Calculated properties

Q: What does SevenNet-l3i5 (machine-learned potential) give for CdTiH3F3 (space group Pmmm) (remark: doubtful: it relaxed to a cell whose proportions differ from the given one's by over 8%; without LO-TO splitting)?
A: The ω_max(Γ) is 972 cm⁻¹.

Task: estimate the DFT-PBE result for SnSiO4 (space group Cmmm) (-0.5% uniaxial strain along [001]).
Answer: lowest Γ-point phonon frequency excluding acoustic modes (imaginary reported as negative) 140.7 cm⁻¹ and average high-frequency dielectric constant 4.140

Task: estimate the DFT-PBEsol result for ZrTiMo2Si8 (space group Pm).
Answer: electronic DOS in a window of about ±0.4 eV centered on the Fermi energy 0.420 states/eV per atom

Task: estimate the DFT-PBE result for LaYSc2O6 (space group P-3m1).
Answer: harmonic mean of the directional hole effective masses 1.652 m_0

When unstrained SrTiO3 (Pm-3m) is measured, the smallest direct gap is 3.74 eV (photoelectrolysis quantum efficiency).
Q: What does hybrid DFT (HSE06) give for cubic SrTiO3 (space group Pm-3m) (+0.5% biaxial strain in the (001) plane)?
A: The calculated minimum direct band gap is 3.607 eV.

Task: estimate the PET-OMAD-S (machine-learned potential) result for PdPtGe (space group Pm).
Answer: mean atomic volume 15 Å³ per atom

In the lab, unstrained PdFe (CuAuI type, P4/mmm) shows an ordered moment of 2.85 μB (for Fe).
Q: What does DFT (r2SCAN) give for PdFe (space group Pm-3m) (using the CoFe cell parameters)?
A: The electronic DOS in a window of about ±0.2 eV centered on the Fermi energy is 0.942 states/eV per atom, the average Fermi velocity is 3.945 10⁵ m/s, the spin polarisation near the Fermi level is -81.46 % and the maximum atom-resolved spin moment is 3.060 Bohr magnetons.

Task: estimate the RPBE result for Ni2GeSi (space group Pmn21) (using the Pd2GeSi cell parameters).
Answer: electronic DOS in a window of about ±0.2 eV centered on the Fermi energy 0.454 states/eV per atom

As measured, SnTe (Fm-3m) has a formation enthalpy of -60.67 kJ/mol.
Task: estimate the DFT (LDA) result for tin monotelluride (space group Cmcm) (remark: doubtful: it includes the strain energy of another functional's geometry).
Answer: ΔEf -0.2 eV atom⁻¹

Q: What does DFT-PBEsol give for Hf2ZrS6 (space group C2/m) (+1% (001) biaxial strain)?
A: The harmonic mean of the directional hole effective masses is 0.637 m_0.

Q: What does DFT-PBEsol give for In4GaAlSb6 (space group P3m1)?
A: The B0 is 45 GPa.

Q: What does DFT-PBE give for Mn3Co3AsP2 (space group P-62m) (+2.25% shear strain between [1-100] and [11-20])?
A: The D(EF) is 0.487 states/eV per atom, the spin polarisation near the Fermi level is -46.51 %, the maximum atom-resolved spin moment is 2.871 Bohr magnetons, the total energy per atom referenced to zero strain is 1.670 meV/atom and the shear stress is 2.004 GPa.